Simulation summary

Calculations on Ca interstitial in a-SiBCN with 8% H (defect charge 0, energetically preferred site of each cell, arithmetic mean over cells) with r²SCAN (remark: this method missed its lab check; the glass is a bond-switching model; the guest binds to a flaw of the glass in some cells) yield a minimum interatomic distance to Ca of 2.30 Å.
Calculations on interstitially incorporated Ca in amorphous Si3N4 (defect charge +2, energetically preferred site of each cell, arithmetic mean over cells) with r²SCAN (remark: this method missed its lab check; a learned potential made the glass; the guest binds to a flaw of the glass in some cells) yield a minimum interatomic distance to Ca of 2.25 Å.